DFT results

Task: estimate the r²SCAN result for a Zn atom (bonded to 4 O at 1.94 to 2.01 Å) in low-density amorphous InGaZnO₄ (4.75 g/cm³) (defect-free, quenched sample 5) (remark: such values missed their lab check; a learned potential made the glass).
Answer: ⁶⁷Zn quadrupole coupling constant (C_Q) -14.2 MHz and asymmetry η_Q of the quadrupole coupling tensor 0.81